Simulation summary

When the reaction Ru(tmm)(CO)3 → Ru(tmm)(CO)2* + CO* (Ru(tmm)(CO)3 = tricarbonyl(trimethylenemethane)ruthenium) at a full inhibitor layer of aniline (bound by aniline → C6H6N* + ½ H2; 3.9 per nm²), less one molecule per cell, on Cu(100) (clean surface) (1.01 nm² surface unit cell, gas-phase pressure of 10 Pa) is calculated with transition-state theory on r2SCAN+rVV10 (remark: not checked against measurements; from a constrained structure, not a true saddle; the inhibitors move aside, over an unknown barrier; the product can fall back, so it assumes a further step that takes 1 s; the top may be a constrained point on the way into the layer; with estimated vibrations), the log10(r_net / s⁻¹) per site at 150 °C, competing reactions neglected is -11.0, the log10(r_net / s⁻¹) per site at 250 °C, competing reactions neglected is -11.4 and the log10(r_net / s⁻¹) per site at 350 °C, competing reactions neglected is -11.6.
We ran transition-state theory on rev-vdW-DF2//r2SCAN+rVV10 on the reaction O-H* + Hf(NMe2)4 → O-Hf(NMe2)3* + HNMe2 (Hf(NMe2)4 = tetrakis(dimethylamido)hafnium) at a full inhibitor layer of butyl(dimethylamino)dimethylsilane (bound by SiMe2(nBu)(NMe2) + H* → SiC6H15* + C2H7N; 2.5 per nm²) on amorphous HfO2 with 6.7 OH/nm² (1.19 nm² surface unit cell, gas-phase pressure of 10 Pa) (remark: not checked against measurements; a surface atom is drawn up, over an unknown barrier; an unconfirmed saddle; one patch of a glass that a learned potential made; the separated products may be too high; with estimated vibrations) and found that its log10(r_net / s⁻¹) per site at 150 °C, competing reactions neglected is -32.4, its log10(r_net / s⁻¹) per site at 250 °C, competing reactions neglected is -27.2 and its log10(r_net / s⁻¹) per site at 350 °C, competing reactions neglected is -23.7.